Calculated properties

Q: What does MACE-MPA-0 (machine-learned potential) give for Pd6Au5Al (Immm)?
A: The shear modulus (Hill average) is 34.83 GPa, the Young's modulus (Hill average) is 96.60 GPa, the Poisson's ratio (Hill average) is 0.387, the longitudinal speed of sound in a polycrystal is 3.681 km/s, the transverse speed of sound in a polycrystal is 1.582 km/s and the elastic Debye temperature is 209.4 K.

Task: estimate the MACE-MPA-0 (machine-learned potential) result for tetragonal PdNiSn<sub>4</sub> (P4/mmm, tetragonal).
Answer: shear modulus (Hill average) 21.45 GPa, Young's modulus (Hill average) 58.82 GPa, elastic constant C11 102.7 GPa, elastic constant C12 74.84 GPa, elastic constant C13 51.04 GPa and elastic constant C33 126.7 GPa

Q: What does PET-OMat-S (machine-learned potential) give for TiRhCoSn (F-43m) (remark: not the ground state)?
A: The shear modulus (Hill average) is 67.37 GPa, the Young's modulus (Hill average) is 178.4 GPa, the elastic constant C11 is 233.5 GPa, the elastic constant C12 is 137.0 GPa, the elastic constant C44 is 84.28 GPa and the Poisson's ratio (Hill average) is 0.324.

Q: What does PET-OMat-S (machine-learned potential) give for Ni2MoGe3 (Pmc21)?
A: The shear modulus (Hill average) is 75.81 GPa, the Young's modulus (Hill average) is 194.9 GPa, the Poisson's ratio (Hill average) is 0.285, the longitudinal speed of sound in a polycrystal is 5.502 km/s, the transverse speed of sound in a polycrystal is 3.014 km/s and the elastic Debye temperature is 412.2 K.

Task: estimate the SevenNet-l3i5+D3(BJ) (machine-learned potential) result for MgSn2O5 (Cmc21).
Answer: shear modulus (Hill average) 57.25 GPa, Young's modulus (Hill average) 150.4 GPa and Poisson's ratio (Hill average) 0.314

Q: What does PET-OMAD-S (machine-learned potential) give for monoclinic Ti<sub>2</sub>Ta<sub>2</sub>C<sub>3</sub> (C2/m, monoclinic)?
A: The shear modulus (Hill average) is 138.6 GPa, the Young's modulus (Hill average) is 342.3 GPa, the Poisson's ratio (Hill average) is 0.235, the longitudinal speed of sound in a polycrystal is 6.361 km/s, the transverse speed of sound in a polycrystal is 3.743 km/s and the elastic Debye temperature is 541.9 K.

Q: What does BLYP give for rhombohedral Cs<sub>3</sub>Rb<sub>2</sub>CuBiSb (R3m, rhombohedral)?
A: The shear modulus (Hill average) is 5.22 GPa, the Young's modulus (Hill average) is 13.68 GPa, the highest zone-centre vibration of the computed cell is 186.7 cm⁻¹, the Poisson's ratio (Hill average) is 0.311, the longitudinal speed of sound in a polycrystal is 2.129 km/s and the transverse speed of sound in a polycrystal is 1.115 km/s.

Q: What does SevenNet-0 (machine-learned potential) give for orthorhombic Mg<sub>6</sub>Sc<sub>6</sub>Zr<sub>2</sub>Ti (Fmmm, orthorhombic)?
A: The shear modulus (Hill average) is 13.40 GPa, the Young's modulus (Hill average) is 37.37 GPa, the highest zone-centre vibration of the computed cell is 219.4 cm⁻¹, the Poisson's ratio (Hill average) is 0.394, the longitudinal speed of sound in a polycrystal is 4.980 km/s and the transverse speed of sound in a polycrystal is 2.082 km/s.

Q: What does MACE-MPA-0 (machine-learned potential) give for orthorhombic ordered Ta<sub>0.5</sub>Nb<sub>0.5</sub>Mo (Cmm2, orthorhombic)?
A: The shear modulus (Hill average) is 80.62 GPa, the Young's modulus (Hill average) is 219.2 GPa, the Poisson's ratio (Hill average) is 0.360, the longitudinal speed of sound in a polycrystal is 5.677 km/s, the transverse speed of sound in a polycrystal is 2.658 km/s and the elastic Debye temperature is 346.9 K.

Task: estimate the EAM (force field) result for tetragonal Ti<sub>2</sub>WNi (P4/mmm, tetragonal).
Answer: shear modulus (Hill average) 64.85 GPa, Young's modulus (Hill average) 171.7 GPa, elastic constant C11 227.1 GPa, elastic constant C12 131.7 GPa, elastic constant C13 140.4 GPa and elastic constant C33 188.9 GPa

Task: estimate the MACE-MPA-0+D3(BJ) (machine-learned potential) result for monoclinic TiGeN<sub>2</sub>O (Cc, monoclinic).
Answer: shear modulus (Hill average) 31.28 GPa, Young's modulus (Hill average) 73.80 GPa, Poisson's ratio (Hill average) 0.180, longitudinal speed of sound in a polycrystal 4.711 km/s, transverse speed of sound in a polycrystal 2.944 km/s and elastic Debye temperature 390.3 K

Q: What does GGA-PBEsol give for monoclinic Ba<sub>2</sub>SrMg<sub>3</sub>O<sub>6</sub> (C2, monoclinic)?
A: The shear modulus (Hill average) is 39.82 GPa, the Young's modulus (Hill average) is 103.6 GPa, the highest zone-centre vibration of the computed cell is 635.2 cm⁻¹, the energy of mixing from BaMgO2 and SrMgO2 in the P3121 structure is 3.311 meV/atom, the Poisson's ratio (Hill average) is 0.300 and the longitudinal speed of sound in a polycrystal is 5.541 km/s.